Computed values

Ge3O9Sb2, freestanding sheet
functional: DFT (PBEsol)
ionization energy: 6.4 eV

ordered As2S1.5Se1.5, neutral As-on-S antisite (AsS) (site 2 of 3) in a sheet, 30-atom cell
functional: DFT (PBE)
remark: doubtful
work function: 5.1 eV

CaSb2Zn2 in #164
functional: DFT (PBE)
formation energy: -0.4 eV per atom

Ge2Si2TiV in #22, (1 1 0) surface, 6.2 Å film
functional: DFT-LDA
work function: 4.8 eV

kotulskite (PdTe) in P63/mmc, neutral Pd interstitial, 32-atom cell
functional: DFT (PBEsol)
largest shift of a host atom: 0.191 Å

RuSeTe in #31, neutral interstitial Se (Se(i)), 24-atom cell
functional: DFT (PBEsol)
calculated gap between filled and empty levels: 0.146 eV

AuCuSn2 in #164, (10-10) surface, 11.0 Å film
functional: r2SCAN+rVV10+SOC
density of states within about 0.2 eV of the Fermi level: 0.420 states/eV per atom

low cristobalite (O2Si), (0 0 1) surface, 8.8 Å film
functional: DFT (PBE)
ionization energy: 7.8 eV
expt.: O2Si (amorphous): ionisation energy = 9.4 eV

As2Ga3N in #44, (1 0 0) surface, 7.5 Å film
functional: PW91
ionization energy: 5.2 eV

Ga2InN3 in #156, neutral Ga-on-N antisite (GaN) (site 1 of 6), 36-atom cell
functional: DFT-LDA
calculated widest gap near the Fermi level: 0.559 eV
calculated gap between filled and empty levels: 0.000 eV

ordered SnS0.5Se0.5 in #166, neutral S vacancy (VS), 32-atom cell, from the pure elements
functional: DFT (PBEsol)
remark: doubtful
formation energy: 2.2 eV

C4PdPtRb4 in #12
functional: DFT (PBE)
calculated band gap: 1.3 eV

CoNa2O4Ru in #12, (0 1 0) surface, 7.6 Å film
functional: DFT (PBE)
density of states within about 0.2 eV of the Fermi level: 0.440 states/eV per atom
spin polarisation near the Fermi level: -58.29 %
largest spin moment on one atom: 2.480 μB

Al2GaInO6 in #146, neutral In-on-Ga antisite (InGa), 40-atom cell, from the pure elements
functional: r2SCAN+rVV10
remark: doubtful: it includes the strain energy of another functional's geometry
formation energy: 0.7 eV

ScInGa2Al4O12 in P1
functional: MACE-MPA-0 (machine-learned potential)
bulk modulus: 156 GPa

AgLiTa2Te6 in #12, neutral Te vacancy (VTe) (next to 2 Li, 3 Ta and 7 Te), 30-atom cell, from the pure elements
functional: DFT (PBEsol)
formation energy: 1.9 eV

α-GeTe in R3m, Se substituting for Te, 1 in 16
functional: DFT-LDA
calculated widest gap near the Fermi level: 0.378 eV
calculated gap between filled and empty levels: 0.378 eV
expt.: undoped GeTe (R3m): optical gap = 0.5 eV

ordered PdSe1.25S0.75 in #146
functional: PET-OMAD-S (machine-learned potential)
shear modulus (Hill average): 18.36 GPa
Young's modulus (Hill average): 51.70 GPa
highest zone-centre vibration of the computed cell: 293.1 cm⁻¹
Poisson's ratio (Hill average): 0.408
longitudinal speed of sound in a polycrystal: 4.144 km/s
transverse speed of sound in a polycrystal: 1.632 km/s

Ge2Sn in #156, (11-20) surface, 8.5 Å film, hydrogen-capped
functional: r2SCAN meta-GGA
remark: doubtful: it includes the strain energy of another functional's geometry
surface energy relative to the bulk and H2 molecules: 0.350 J/m²

CN2Nb2W in #156, neutral N vacancy (VN) (next to 6 Nb), 24-atom cell, from the pure elements
functional: DFT (PBEsol)
formation energy: 4.7 eV

ordered GaSe0.75S0.25 in #156, neutral Ga vacancy (VGa) (site 3 of 4), under -2.4% of biaxial strain in the (0001) plane, 32-atom cell
functional: DFT-LDA
remark: doubtful: the moment doesn't fit the electron count, so bands are partly filled on this k-mesh
net spin moment of the cell: 0.557 μB
largest spin moment on one atom: 0.115 μB

AlAs3Ga2In3P3 in #8
functional: DFT (PBEsol)
mean distance from Al to its 4 nearest neighbours: 2.447 Å
mean distance from Ga to its 4 nearest neighbours: 2.446 Å

rocksalt CdO, (0 0 1) surface, 9.6 Å film
functional: DFT (PBEsol)
remark: doubtful: it includes the strain energy of another functional's geometry
surface energy: 0.7 J/m²
expt.: CdO (Fm-3m): mean surface energy = 0.5 J/m² (rough surface enthalpy from heat of dissolution of powder, heat of solution calorimetry)

Al2As5Ga2In in #44, (0 1 0) surface, 6.1 Å film
functional: DFT-LDA
surface energy: 0.8 J/m²

Al2GaN3 in #186, Si at the Ga position (SiGa), 25% Si
functional: DFT (PBEsol)
lattice constant a: 3.133 Å
lattice constant c: 15.10 Å
mean distance from the doped site to its 4 nearest neighbours: 1.854 Å
change in volume per atom: -0.699 %

InSb, (1 1 0) surface, 6.9 Å film
functional: DFT-LDA
mean distance to the nearest neighbour: 2.798 Å
distance between the film's outermost nuclei: 5.118 Å
shortest distance between two atoms: 2.788 Å

Al4HfZrC5 in R3m, neutral C vacancy (site 5 of 5), 33-atom cell, from the pure elements
functional: PET-MAD-S 1.6 (machine-learned potential)
formation energy: 0.8 eV

GeSi5N8 in I-4, neutral Si vacancy (site 2 of 2), 28-atom cell, from the pure elements
functional: r2SCAN meta-GGA
remark: doubtful: it includes the strain energy of another functional's geometry
formation energy: 10.0 eV

AlAs3GaIn in #44, (1 0 0) surface, 8.2 Å film
functional: HSE06@PBE
calculated band gap: 1.6 eV

InN4ScY2 in #119, (1 0 0) surface, 7.2 Å film
functional: DFT (PBE)
mean distance to the nearest neighbour: 2.302 Å
distance between the film's outermost nuclei: 4.767 Å
shortest distance between two atoms: 2.254 Å

Mg6SSe2Te3 in #8
functional: PBE+D3(BJ)
electron effective mass: 0.20 electron masses

ordered MoS0.5Se1.5 in #31
functional: DFT-LDA
remark: doubtful: it includes the strain energy of another functional's geometry
formation energy: -0.8 eV per atom